Simulation summary

* a-InGaZnO (In:Ga:Zn = 1:1:2), O atom (bonded to 1 In and 3 Zn; 3.57 Å from the defect) at an O vacancy (charge 0; the missing O was bonded to 1 In, 1 Ga and 2 Zn; nearest metals Ga at 1.7 Å, Zn at 1.7 Å, In at 1.8 Å, Zn at 2.3 Å and In at 3.4 Å): r2SCAN meta-GGA (remark: not checked against measurements; a learned potential made the glass; with the core hole its sign may differ) initial-state O 1s core-level shift (CLS) from the mean O binding energy in the defect-free film -0.12 eV, O 1s binding energy shift in the initial-state approximation, relative to the same atom without the defect 0.07 eV
* bare (100) face of TiN, reaction [C5H9O2]* + Ru(tmm)(CO)3 → [C5H9O2]Ru(tmm)(CO)2* + CO (Ru(tmm)(CO)3 = tricarbonyl(trimethylenemethane)ruthenium) at a full inhibitor layer of pivalic acid (bound by tBuCOOH → C5H9O2* + ½ H2; 3.9 per nm²), 1.78 nm² cell: rev-vdW-DF2//r²SCAN+rVV10 (remark: not checked against measurements; from a constrained structure, not a true saddle; the reference layer relaxed to a lower form) TS energy relative to separated reactants 8.97 eV
* L12 ZrRh3 (Pm-3m): r²SCAN+SOC + Boltzmann transport (remark: the same calculation in r2SCAN missed its lab check) λ_mfp at 295 K, from ρλ/ρe-ph 6.20 nm, current-weighted electron mean free path at 295 K 7.34 nm
* clean silicon (001) 2×1 surface with one gallium atom in the nearest like top-layer site not bonded to the site, reaction BH3(g) → BH2* + H* (dissociative adsorption) at the two atoms of one dimer (bare Si and bare Si), 2.36 nm² cell: rev-vdW-DF2//r²SCAN+rVV10 (remark: r2SCAN+rVV10 missed its lab check on barriers) Ea (relative to the adsorbed state) 0.07 eV, transition state energy with respect to the isolated reactants -1.88 eV, ΔE‡_rev 0.05 eV
* (010) facet of YF3, reaction Y* + F* + HI(g) → YI* + HF(g) at a top Y atom (originally bonded to 8 F), 1.66 nm² cell: rev-vdW-DF2//r²SCAN+rVV10 (remark: not checked against measurements) ΔE of ligand uptake 0.26 eV
* BaRhGe3 (#107), r2SCAN structure: r2SCAN meta-GGA product of bulk resistivity and electron mean free path for current along a, with constant mean free path 22.3 ×10⁻¹⁶ Ω m², (ρ₀λ)_c, constant mean free path 16.7 ×10⁻¹⁶ Ω m², resistivity × mean free path (constant MFP, based on direction-averaged conductivity) 20.1 ×10⁻¹⁶ Ω m²
* a-SiO2 with an OH site density of 4.1 sites/nm², MoO2Cl2 adsorbed on a full inhibitor layer of 1,2,4-triazole (bound by triazole + OH* → C2H2N3* + H2O; 3.4 per nm²), 1.45 nm² cell: transition-state theory on r²SCAN+rVV10 (remark: not checked against measurements; one patch of a glass that a learned potential made; the slab has a lower form; with estimated vibrations) kB T² d ln k_des/dT for molecular desorption at 400 °C 0.94 eV, log₁₀ of the Arrhenius prefactor for desorption of the intact molecule, in s⁻¹, at 400 °C 17.3, log10[k_des,mol (s⁻¹)] at 250 °C 8.2, log10[k_des,mol (s⁻¹)] at 400 °C 10.3, log10[k_des,mol (s⁻¹)] at 550 °C 11.5
* H-loss channel forming TiCl⁻ in DEA to gaseous TiHCl: ωB97M-V//ωB97X-D3(BJ) (remark: not checked against measurements) Eth (thermochemical, 0 K) 1.68 eV
* gaseous tert-butanethiol (tBuSH), S atom (bonded to H and C), isolated molecule: RPBE ΔSCF on r²SCAN+rVV10 geometries vacuum-referenced S 2p3/2 core-level binding energy calibrated against one experimental peak 168.74 eV, S 2p3/2 XPS peak shift in binding energy, referenced to S with 2 bonded H neighbours in H2S vapour -1.46 eV
* amorphous Cu65P35 (a-Cu65P35), melt-quenched: r²SCAN on PBEsol geometries (remark: a learned potential made the glass) rough fraction of the site-projected N(EF) on Cu sites 71 %, rough fraction of the site-projected N(EF) on P sites 29 %
* Cl-for-O substitution in amorphous In-Ga oxide with 3 In to every 1 Ga, at an O site originally bonded to Ga at 1.84 Å, Ga at 1.98 Å, In at 2.24 Å, In at 2.43 Å, Fermi level at the conduction band minimum, against ½Cl2 and ½O2: HSE06 hybrid DFT (remark: a learned potential made the glass; not checked against measurements; one site in one model; includes a lasting rearrangement of the glass) formation energy of the defect in the +1 charge state 1.88 eV, formation energy of the defect in the -1 charge state 2.88 eV
* amorphous InGaZnO4 of low density (4.75 g/cm³), O atom (bonded to 1 In, 1 Ga and 1 Zn; 2.97 Å from the defect) at an O vacancy (charge +2; the missing O was bonded to 2 In and 1 Ga; nearest metals Ga at 1.7 Å, In at 2.5 Å, In at 2.7 Å, Zn at 3.1 Å and In at 3.4 Å): r2SCAN meta-GGA (remark: such values missed their lab check; a learned potential made the glass) ¹⁷O quadrupolar coupling constant C_Q 4.61 MHz, asymmetry ηQ of the quadrupole coupling tensor 0.54